| crystal | case | theory | remark | segregation-induced change in GB specific resistance [fΩ m²] | areal resistance [fΩ m²] | electron reflection coefficient R (mean), (1 -4 1) side incidence [%] | electron reflection coefficient R (mean), (-11 -4 5) side incidence [%] | G/A (Landauer) [×10¹⁵ S/m²] |
|---|---|---|---|---|---|---|---|---|
| C interstitial at the asymmetric Σ27 (1 -4 1)/(-11 -4 5) grain boundary in fcc Ir (35.4° misorientation) | 148 sites prescreened with a machine-learned potential, this one at rank 47 from the most stable, 1.06 solute atoms per square nanometre | LAK + Landauer transport | the same calculation in r2SCAN missed its lab check on pure metals' clean boundaries | 0.063 | 0.712 | 59.2 | 58.4 | 0.8256 |